Computed values

[r²SCAN+SOC] ZnGaSnSb3 in Imm2, neutral Sb-on-Sn antisite, 30-atom cell, from the pure elements (remark: doubtful: it includes the strain energy of another functional's geometry): energy of formation = 0.90 eV
[DFT-r2SCAN] KNaCdSnS₄ in No. 82: lattice parameter a = 7.008 Å, unit-cell parameter c = 8.722 Å